Cd2HgZnSe3S (Pmm2), -2.4% biaxial strain in the (001) plane
functional: HSE06
remark: without LO-TO splitting
highest-frequency Γ mode without LO–TO splitting: 271 1/cm

BeHgZn2S4 (R3m)
functional: r2SCAN
remark: without LO-TO splitting
highest-frequency Γ mode without LO–TO splitting: 597 1/cm

Cs2RbWF6 (Fm-3m)
functional: r2SCAN
remark: without LO-TO splitting
highest-frequency Γ mode without LO–TO splitting: 537 1/cm

W2TiMoSe8 (Pmm2), +1.5% shear strain between [010] and [100]
functional: rVV10
remark: without LO-TO splitting
highest-frequency Γ mode without LO–TO splitting: 309 1/cm

CuB2O4 (C2/c)
functional: PET-OMat-S (machine-learned potential)
remark: not the ground state; without LO-TO splitting
highest-frequency Γ mode without LO–TO splitting: 1087 1/cm

Ir4Ni (R-3m), -3% biaxial strain in the (0001) plane
functional: PBEsol
remark: without LO-TO splitting
highest-frequency Γ mode without LO–TO splitting: 265 1/cm

HfTe (I41md)
functional: rev-vdW-DF2
remark: without LO-TO splitting
highest-frequency Γ mode without LO–TO splitting: 185 1/cm

Sb3Se2 (R-3m)
functional: r2SCAN
remark: without LO-TO splitting
highest-frequency Γ mode without LO–TO splitting: 184 1/cm

W4Mo3 (R3m)
functional: MACE-MPA-0 (machine-learned potential)
remark: without LO-TO splitting
highest-frequency Γ mode without LO–TO splitting: 228 1/cm

Pd2In3 (P-3m1), -0.8% biaxial strain in the (0001) plane
functional: HSE06
remark: doubtful: the k-mesh, or the interpolation on it, may be too coarse; without LO-TO splitting
highest-frequency Γ mode without LO–TO splitting: 182 1/cm

BaCuP (I4_1md)
functional: r2SCAN
remark: without LO-TO splitting
highest-frequency Γ mode without LO–TO splitting: 287 1/cm

Ti2CuAs4 (P-4m2)
functional: MACE-MPA-0 (machine-learned potential)
remark: without LO-TO splitting
highest-frequency Γ mode without LO–TO splitting: 245 1/cm

BeHg4Se5 (I-4), +2% biaxial strain in the (001) plane
functional: PBEsol
remark: without LO-TO splitting
highest-frequency Γ mode without LO–TO splitting: 438 1/cm

KIn4 (I4/mmm)
functional: PBEsol
remark: without LO-TO splitting
highest-frequency Γ mode without LO–TO splitting: 163 1/cm

TiPt6Pd (P4/mmm)
functional: HISS
remark: without LO-TO splitting
highest-frequency Γ mode without LO–TO splitting: 210 1/cm

ordered VS0.5Te1.5 (P-3m1)
functional: r²SCAN+rVV10
remark: without LO-TO splitting
highest-frequency Γ mode without LO–TO splitting: 330 1/cm

Sr2OsO6 (P-3)
functional: r2SCAN
remark: without LO-TO splitting
highest-frequency Γ mode without LO–TO splitting: 821 1/cm

PtSe2I6 (P-1)
functional: rVV10
remark: without LO-TO splitting
highest-frequency Γ mode without LO–TO splitting: 205 1/cm

KRbAuBr3F (Pm)
functional: SevenNet-l3i5 (machine-learned potential)
remark: without LO-TO splitting
highest-frequency Γ mode without LO–TO splitting: 221 1/cm

Ta4CoSi (I422), -1.6% uniaxial strain along [110]
functional: r2SCAN
remark: without LO-TO splitting
highest-frequency Γ mode without LO–TO splitting: 446 1/cm

HfGeS2 (R-3m)
functional: HSE06
remark: without LO-TO splitting
highest-frequency Γ mode without LO–TO splitting: 359 1/cm

In2Ga2PAs3 (P3m1), at 6 GPa
functional: HSE06
remark: without LO-TO splitting
highest-frequency Γ mode without LO–TO splitting: 361 1/cm

MnP-type PtSi
functional: HSE06
remark: without LO-TO splitting
highest-frequency Γ mode without LO–TO splitting: 415 1/cm

RbKNaRhH6 (P3m1)
functional: PBEsol
remark: without LO-TO splitting
highest-frequency Γ mode without LO–TO splitting: 1840 1/cm

Bi4Al3GaO12 (P-1), on the lattice of Y4Al3GaO12
functional: HSE06
remark: without LO-TO splitting
highest-frequency Γ mode without LO–TO splitting: 782 1/cm

In2GaAlAs4 (P-4m2)
functional: LDA
remark: without LO-TO splitting
highest-frequency Γ mode without LO–TO splitting: 360 1/cm

ScInSb2Te6 (R3m)
functional: r²SCAN+rVV10
remark: without LO-TO splitting
highest-frequency Γ mode without LO–TO splitting: 234 1/cm

K2LiIrCl6 (I4/m), on the lattice of Rb2LiIrCl6
functional: PET-MAD-S 1.6 (machine-learned potential)
remark: without LO-TO splitting
highest-frequency Γ mode without LO–TO splitting: 333 1/cm

AcCuOTe (P4/nmm)
functional: PBEsol
remark: without LO-TO splitting
highest-frequency Γ mode without LO–TO splitting: 396 1/cm

ScAg2Zn (Fm-3m)
functional: HSE06
remark: without LO-TO splitting
highest-frequency Γ mode without LO–TO splitting: 218 1/cm

PtCu2 (P-3m1)
functional: PBEsol
remark: without LO-TO splitting
highest-frequency Γ mode without LO–TO splitting: 251 1/cm

YGe2 (I4/mmm)
functional: PBEsol
remark: without LO-TO splitting
highest-frequency Γ mode without LO–TO splitting: 280 1/cm